{"compound": "amorphous Al2O3 with 7.2 OH per nm²", "system": "F atom (in a molecule with no bond to the surface; bonded to C; F-C 1.31 Å; one of 4 alike) of intact adsorbed hexafluorobutadiene, coverage 0.90 per nm²", "method": "r2SCAN ΔSCF on r2SCAN+rVV10 geometries", "remark": "not checked against measurements; one small patch, and a learned potential made the glass; the surface is metastable, as it has a lower form", "F 1s core-electron binding-energy shift relative to molecular C4F6 in the gas phase, F bound to C at 1.31 Å [eV]": -1.28, "initial-state part of the F 1s shift (relative to F bonded to C in gaseous C4F6, F-C 1.31 Å) [eV]": -0.19, "final-state (screening) part of the F 1s shift (relative to F bonded to C in gaseous C4F6, F-C 1.31 Å) [eV]": -1.09}
{"compound": "the reaction Ru(CO)4* → Ru(CO)3* + CO* on Ru(0001) precovered with 7.9 CO per nm²", "system": "1.02 nm² cell", "method": "optB88-vdW//rev-vdW-DF2", "remark": "the same calculation in rev-vdW-DF2 missed its lab check on clean surfaces' barriers; a ligand is bound by another atom than usual; only an estimate, as no saddle converged", "transition-state energy relative to the adsorbed reactant [eV]": 0.27}
{"compound": "surface reaction SiF3N(CH3)2(a) → N(CH3)2(a) + SiF3(a) over Ni-terminated Ni2Si(100) (δ phase, axes b < a < c)", "method": "harmonic transition-state theory on r2SCAN+rVV10//rev-vdW-DF2", "remark": "the same calculation in rev-vdW-DF2 missed its lab check on barriers; DFT didn't follow the whole path", "log10 of the fraction of gas-phase collisions with the surface that lead to reaction at 300 °C": -2.2}
{"compound": "clean GaAs(110)", "system": "N atom (bonded to 2 C and Hf, and to Ga of the surface; one of 2 alike) of intact adsorbed Hf(NMe2)4, surface coverage 0.74 nm⁻²", "method": "r2SCAN on r2SCAN+rVV10 geometries", "atoms-in-molecules (AIM) charge on N in the ground state [e]": -1.29, "net Bader charge of the core-ionized nitrogen atom, core-hole charge included [e]": -1.22, "increase in the adsorbate's Bader electron population with the core hole (an overestimate of the charge transfer)": 0.27}
{"compound": "a-In–Ga–Zn–O with cation ratio In:Ga:Zn = 10:1:1", "system": "O atom (bonded to 4 In; 3.20 Å from the defect) at interstitial H (charge -1; as H on metal; nearest metals In at 1.8 Å, Zn at 2.2 Å, In at 2.8 Å, In at 3.2 Å and In at 3.2 Å)", "method": "DFT (r2SCAN)", "remark": "not checked against measurements; a learned potential made the glass; usually not the lowest form at this charge; includes a lasting rearrangement of the glass; without the cell's charged background, about 0.2 eV higher per unit of positive charge; with the core hole its sign may differ", "initial-state O 1s core-level binding energy shift relative to the O average in the defect-free film [eV]": 0.32, "initial-state O 1s core-level shift (CLS) from the same atom's binding energy in the pristine structure [eV]": -0.07}
{"compound": "cubic Sc2O3", "space_group": "Ia-3", "system": "interstitial Pt", "method": "r2SCAN with HSE06 band edges", "remark": "a lower state may be missing; spin-orbit coupling matters here, and is left out; less sure for a partly filled d or f shell; an unsure finite-size correction; a charge may not be stable; the host's gap may be too narrow", "(3+/4+) CTL above the VBM [eV]": 1.69, "(3+/4+) CTL below the CBM [eV]": 4.00, "(2+/3+) CTL above the VBM [eV]": 1.80, "(2+/3+) CTL below the CBM [eV]": 3.89}
{"compound": "amorphous In-Ga-O with In:Ga = 2:1", "system": "In atom (bonded to 6 O at 2.14 to 2.43 Å), pristine structure from quench run 3", "method": "r2SCAN with semicore states", "remark": "such values missed their lab check, which had only other elements; a learned potential made the glass", "¹¹⁵In NMR quadrupolar coupling parameter C_Q [MHz]": 188}
{"compound": "(101) surface of α-cristobalite SiO2 with 4.9 Q³ silanols/nm²", "system": "loss peak (mostly the symmetric C-H stretch of CH3 bonded to Si) in the infrared difference spectrum (after less before, reacting groups only, field normal to the surface, 20 cm-1 line width) of the step O-SiMe3* + ZnEt2 → O-ZnEt* + SiMe3Et (earlier: SiMe3(NMe2) binds at O-H and loses NMe2 as HNMe2), cell area 1.6 nm²", "method": "r2SCAN+rVV10", "remark": "such values missed their lab check in r2SCAN+rVV10; the product may have lower forms", "harm. freq. [1/cm]": 3010}
{"compound": "gas-phase oxidative addition Ru(cymene) + H2S → RuH(cymene)(SH)", "system": "cymene: p-cymene", "method": "PBE0-D3(BJ)//ωB97X-D3(BJ) (ωB97X-V for some structures)", "remark": "the same calculation in ωB97M-V missed its lab check on activation energies", "enthalpic barrier at 298 K from infinitely separated reactants along the triplet reaction path [kJ mol⁻¹]": -94.7}
{"compound": "Sb monomer on Ir(100)", "method": "transition-state theory on RPBE with r2SCAN+rVV10's prefactor", "remark": "the same calculation in r2SCAN+rVV10 missed its lab check on barriers", "single-path hopping rate in the most favourable direction at 25 °C [s⁻¹]": 4.8e-05, "single-path hopping rate in the most favourable direction at 100 °C [s⁻¹]": 0.11, "single-path hopping rate in the most favourable direction at 250 °C [s⁻¹]": 740, "single-path hopping rate in the most favourable direction at 400 °C [s⁻¹]": 99000}
{"compound": "wurtzite Al0.67Sc0.33N co-doped with Mg (2.08% of cation sites) and Si (2.08% of cation sites)", "system": "fully relaxed Al30Sc16SiMgN48 supercell, one special quasi-random structure", "method": "DFT (LDA)", "longitudinal acoustic velocity along c (open circuit) [km s⁻¹]": 8.53}
{"compound": "Pb2ZrTiO6", "space_group": "R3m", "system": "platinum substitutional on lead (Pt_Pb), lattice site of multiplicity 3 and Wyckoff letter a, bonded to 9 O, bond lengths averaging 2.77 Å", "method": "hybrid DFT (HSE06)", "remark": "spin-orbit coupling matters here, and is left out; less sure for a partly filled d or f shell; the host's gap is unsure", "(0/2+) CTL above the VBM [eV]": 0.83, "(0/2+) CTL below the CBM [eV]": 3.09}
{"compound": "interstitial C at the coincident interface between θ-phase CuAl2(001) with Al termination and WC-prototype TaN(0001) with Ta termination", "system": "one solute per 1.08 nm² of interface, lattice-matched at 3:15 surface cells with a 15° twist, mismatch strain of 0.1% and -3.7% taken up by TaN", "method": "DFT (r2SCAN)", "remark": "not checked against measurements; an idealized interface, with no sites tried inside the TaN; the fracture surfaces are metastable; may depend strongly on the coverage; the host has moments that may be an artifact; the conductor would break within itself first", "free surface segregation energy, bulk CuAl2 interstitial site → CuAl2 fracture surface (negative when surface-bound) [eV]": -0.82}
{"compound": "gaseous NbF4(OiPr)", "system": "name: tetrafluoro(isopropoxo)niobium", "method": "B2GP-PLYP-D3(BJ)//ωB97X-D3(BJ)", "remark": "not checked against measurements; the ion is at best metastable", "adiabatic ionization potential [eV]": 10.30}
{"compound": "monoclinic Ga2O3", "system": "complex of a titanium substitutional on gallium and a silicon substitutional on gallium (Ti_Ga–Si_Ga), charge +1, at a 4-fold site of Ga and a 6-fold site of Ga, Cs symmetry, local vibrational mode: the 3rd highest of 4", "method": "PBEsol at r2SCAN's lattice", "remark": "its lab check passed, but had no case like this", "harm. freq. [1/cm]": 831}
{"compound": "reaction Ta((CH3)3CN)(HN(CH3)2)(N(CH3)2)N* → Ta((CH3)3CN)(N(CH3)2)N* + HN(CH3)2* on N-terminated ε-TaN(10-11)", "method": "harmonic transition-state theory on rev-vdW-DF2", "remark": "this method missed its lab check on barriers", "200 °C forward rate constant, log10(k/s⁻¹)": 6.9, "300 °C forward rate constant, log10(k/s⁻¹)": 8.4, "400 °C forward rate constant, log10(k/s⁻¹)": 9.5, "log10 kb (s⁻¹ per site, unit coverages) at 300 °C": -0.6}
{"compound": "YAG (Y3Al5O12)", "space_group": "Ia-3d", "system": "interstitial Ag", "method": "r2SCAN with HSE06 band edges", "remark": "a lower state may be missing", "E_ZPL (electron capture, initial charge +2) [eV]": 4.67, "relaxation energy E_rel (electron capture, initial charge +2) [eV]": 1.04, "average vibrational quantum for electron capture by a centre of charge +2 [meV]": 66, "Huang–Rhys factor (lower bound) for electron capture in the +2 charge state": 15.9, "classical electron capture barrier for charge state +2 [eV]": 3.15, "emission FWHM at 300 K for electron capture in charge state +2 [eV]": 0.67}
{"compound": "Si(001)-(2×1):H surface with SB steps of the rebonded type, bare only at the reaction site", "system": "reaction SiH3Cl(g) → SiH2Cl* + H* (dissociative adsorption) at the two atoms of the upper terrace's last dimer (bare Si and bare Si), 4.73 nm² surface cell", "method": "transition-state theory on rev-vdW-DF2//r2SCAN+rVV10", "remark": "r2SCAN+rVV10 missed its lab check on barriers", "log10 k (s⁻¹) for barrier crossing from the adsorbed state, 800 °C": 9.6}
{"compound": "CuAu-ordered GaAlAs2", "system": "cerium substitutional on gallium (Ce_Ga), ordered alloy", "method": "DFT (r2SCAN)", "d_min(Ce–As), q = +1 [Å]": 2.72, "cerium displacement from the lattice site in the +1 charge state [Å]": 0.96, "d_min(Ce–As), q = 0 [Å]": 2.81, "cerium displacement from the lattice site in the 0 charge state [Å]": 0.17}
{"compound": "a-In–Ga–Zn–O with cation ratio In:Ga:Zn = 1:1:2", "system": "Zn atom (neighbours O at 1.93, 1.99 and 2.02 Å; H at 1.68 Å; nearest metal In at 3.09 Å; 1.68 Å from the defect) at an O vacancy holding one H (charge -1; as H on metal; the missing O was bonded to 2 In and 2 Zn; nearest metals Zn at 1.9 Å, In at 2.1 Å, Zn at 2.7 Å, In at 3.0 Å and Ga at 3.2 Å)", "method": "r2SCAN ΔSCF", "remark": "not checked against measurements; a learned potential made the glass; metals trap two of the electrons, and in HSE06 such forms are almost never as stable as charge +1; without the cell's charged background, about 0.2 eV higher per unit of positive charge", "zinc 2p core-level binding energy minus its mean value in the film without defects [eV]": 0.57}
{"compound": "rock-salt MgO", "system": "mercury substitutional on magnesium (Hg_Mg), spin-1/2 center with net charge -1 and approximately cubic (Oh) symmetry", "method": "r2SCAN on HSE06 geometries", "net spin magnetization summed over all Hg sites [electrons]": 0.32, "net spin magnetization summed over all Mg sites [electrons]": 0.12, "net spin magnetization summed over all O sites [electrons]": 0.57}
{"compound": "bilayer of a-Al2O3 on top of a-In3GaZn2O8", "system": "O atom (bonded to 2 Al at 1.93 to 1.98 Å, 1 Zn at 1.98 Å and 1 In at 2.18 Å; 3.0 Å from the defect's centre; 0.5 Å into the amorphous In3GaZn2O8 from the interface) at an In vacancy with added H (charge -2; 2.3 Å into the amorphous In3GaZn2O8 from the interface) in a stack", "method": "PBEsol ΔSCF on HSE06 geometries", "remark": "atoms' shifts narrowly missed their lab check; one small model of the interface; includes a wider rearrangement of the stack; atoms move off their sites", "core-level shift (CLS) of O 1s from its mean binding energy inside the pristine (defect-free) amorphous In3GaZn2O8 [eV]": -0.48, "O 1s core-level shift in the initial-state approximation, relative to the average for atoms inside the amorphous In3GaZn2O8 in the absence of the defect [eV]": -1.05, "ΔBE(O 1s), final-state component, w.r.t. avg. BE inside defect-free a-In3GaZn2O8 [eV]": 0.57}
{"compound": "reaction Rh(EtCp)(chd)* → Rh(cyclo[C(CHCH3)CHCHCHCH])(chd)* + H* on Rh(111) precovered with 7.6 CO per nm²", "system": "1.57 nm² cell, chd: 1,3-cyclohexadiene", "method": "rev-vdW-DF2", "remark": "this method missed its lab check on clean surfaces' barriers", "transition-state energy relative to the adsorbed reactant [eV]": 0.43, "transition-state destabilization relative to the clean surface, both energies referenced to the gas (positive = less stable) [eV]": -0.54}
{"compound": "amorphous In-Zn-O with In:Zn = 1:1", "system": "O atom (bonded to 1 In and 3 Zn; 3.21 Å from the defect) at an O vacancy (charge 0; the missing O was bonded to 3 In; nearest metals In at 2.0 Å, In at 2.3 Å, In at 2.6 Å, Zn at 3.2 Å and Zn at 3.3 Å)", "method": "HSE06 on r2SCAN geometries", "remark": "such values missed their lab check; a learned potential made the glass; it may ionize in a larger cell", "C_Q(¹⁷O) [MHz]": -1.87}
{"compound": "HfZrO4", "space_group": "Cmmm", "system": "cerium substitutional on zirconium (Ce_Zr)", "method": "hybrid DFT (HSE06)", "remark": "a charge may not be stable; a further charge may be stable; not checked against measurements", "most positive thermodynamically stable charge state [e]": 0.00}
{"compound": "hexagonal La2O3", "space_group": "P-3m1", "system": "C on O's site, net spin 1 μB at charge -1 and 0 μB at charge -2", "method": "DFT (r2SCAN)", "remark": "such barriers missed their lab check, and real ones can be far lower", "classical barrier for electron capture at charge state -1 (configuration-coordinate diagram) [eV]": 0.14, "Eb (Marcus), electron capture, q = -1 [eV]": 0.13}
{"compound": "surface reaction CH2NH2* → CHNH2* + H* over θ-CuAl2(101) (Al/Cu termination)", "method": "RPBE//rev-vdW-DF2", "transition-state energy relative to the adsorbed reactant [eV]": 1.40}
{"compound": "Ta5N6", "space_group": "P6_3/mcm", "system": "interstitial silver (Ag_i) diffusion", "method": "RPBE on r2SCAN geometries", "remark": "not checked against measurements; a lower path may be missing; may be a little too low, as the path may rely on the cell's periodic images", "migration barrier within the (001) plane [eV]": 3.57, "Em (3D), upper bound [eV]": 6.08, "dissolution energy of Ag at the rate-limiting saddle point (reference: bulk silver) [eV]": 8.32}
{"compound": "polar o-ZrO2 with 6.25% of the cations replaced by Tb and 1.56% of the O sites left vacant as compensation", "system": "0 GPa, one Zr30Tb2O63 quasirandom supercell, spatially uniform +P to −P switching, cross-plane oxygen motion through Pbcm", "method": "HSE06 on r2SCAN+rVV10 geometries", "remark": "4f levels left out", "computed band gap (at the transition state) [eV]": 4.6}
{"compound": "an O vacancy near the interface of amorphous SiO2 on β-Ga2O3(-201)", "system": "1.5 Å into the amorphous SiO2 from interface 1, total charge +1, reaction: among the atoms of Si-H-Si, a step that breaks Ga-O, O-Si and Si-H and forms Ga-O, Ga-O and O-H", "method": "HISS", "remark": "one path at one site in one model; a more direct path may be much lower; may include a change elsewhere in the stack; not checked against measurements", "activation energy of the forward reaction [eV]": 3.35, "reverse activation energy [eV]": 1.70}
{"compound": "gaseous SiF(OMe)", "system": "name: fluoro(methoxo)silicon", "method": "G0W0@ωB97X-D3(BJ)//ωB97X-D3(BJ)", "remark": "not checked against measurements", "negative of the energy of occupied level 10 relative to vacuum, counted from the highest, degenerate levels grouped [eV]": 23.2, "negative of the energy of occupied level 11 relative to vacuum, counted from the highest, degenerate levels grouped [eV]": 31.7, "negative of the energy of occupied level 12 relative to vacuum, counted from the highest, degenerate levels grouped [eV]": 36.8}
{"compound": "bilayer of α-In2Se3-type Ga2Te3 (fourfold side down) sliding from AbBcA BaAcB to AbBcA CbBaC stacking", "system": "stacking order: bottom → top, anions: uppercase", "method": "DFT (LDA)", "remark": "not checked against measurements; a layer's own planes slip at some shifts, so it may keep its form only by symmetry", "in-plane lattice parameter a constrained to the monolayer value [Å]": 4.038}